Computed values

RbZr3C2O2 (space group P63/mmc) by DFT-r2SCAN => formation energy from the elements -1.9 eV per atom
Cs2PdI4Br2 (space group Imm2) by r²SCAN+rVV10 => formation energy from the elements -1.0 eV per atom
Ba5Tl2In3Pb (space group P-6m2) by DFT-r2SCAN => formation energy from the elements -0.6 eV per atom
NaScGeO4 (space group Pnma) by DFT-r2SCAN => D_calc 3.66 g/cm³, energy above the lowest-energy combination of other phases 77 meV/atom, cohesion energy 5.47 eV per atom